compound	system	method	remark	lowest-energy spin multiplicity
gaseous CoBr(CO)⁻	anion of: bromo(carbonyl)cobalt	ωB97M-V//ωB97X-D3(BJ)	spin-contaminated	2